Calculated properties

When titanium triselenide (P2_1/m) is calculated with PBEsol+DMFT, the long-time d-shell moment in the paramagnet (maximum over sites) is 0.008 Bohr magnetons and the maximum equal-time d-shell moment is 1.508 Bohr magnetons.